{"formula": "H_i in a-In-Ga-Sn-O (In:Ga:Sn = 4:1:1)", "case": "155-atom supercell, sample 1", "xc": "HISS + transition-state theory with r²SCAN prefactors", "remark": "a learned potential made the glass; the activation energy is too high, to judge by measurements on In-Ga-Zn oxides", "log10 of the defect diffusion coefficient in cm²/s for charge state +1 at 100 °C": -19.3, "log10 of the defect diffusion coefficient in cm²/s for charge state +1 at 200 °C": -15.5, "log10 of the defect diffusion coefficient in cm²/s for charge state +1 at 300 °C": -13.0, "log10 of the defect diffusion coefficient in cm²/s for charge state +1 at 400 °C": -11.3}
{"formula": "a-In–Ga–Zn–O with cation ratio In:Ga:Zn = 2:1:3", "case": "O atom (bonded to 1 In, 1 Ga and 1 Zn; 3.95 Å from the defect) at an O vacancy holding one H (charge -1; as H on metal; the missing O was bonded to 2 In and 2 Zn; nearest metals In at 2.2 Å, In at 2.3 Å, Zn at 2.4 Å, Ga at 2.9 Å and Zn at 3.0 Å)", "xc": "HSE06 on r²SCAN geometries", "remark": "such values missed their lab check; a learned potential made the glass; it may ionize in a larger cell; metals trap two of the electrons, and in HSE06 such forms are almost never as stable as charge +1", "¹⁷O QCC (C_Q) [MHz]": 4.99}
{"formula": "amorphous Ga-Zn oxide (Ga:Zn = 1:5)", "case": "O atom (neighbours Ga at 1.86 Å (which has 5 O), Ga at 1.90 Å (4 O), Zn at 2.04 Å (4 O), Zn at 2.17 Å (4 O)), defect-free, quenched sample 6, 1 eV broadening, energy scale calibrated to ZnO's measured peak", "xc": "r²SCAN with half a core hole", "remark": "such values missed their lab check; a learned potential made the glass", "O K-edge absorption onset at a cross section of 0.25 Mb [eV]": 532.86, "center of gravity of the O K-edge absorption from 528 to 548 eV [eV]": 539.08, "oxygen K-edge absorption peak energy (1st of 2 peaks) [eV]": 535.7, "O K-edge XAS peak position (peak 2 of 2) [eV]": 540.2}
{"formula": "interstitial N atom in the vicinity of the SiO₂/Si₃N₄ interface", "case": "3.1 Å past interface 1 into the amorphous Si₃N₄, for q = +1 bound to 1 N + 2 Si, for q = -3 bound to 3 Si", "xc": "TASK", "remark": "one site in one model; a metastable level in HSE06; the same calculation in HSE06 missed its lab check", "defect level (-1/-2) above EV of a-Si₃N₄ [eV]": 2.45, "defect level (-2/-3) above EV of a-Si₃N₄ [eV]": 2.68}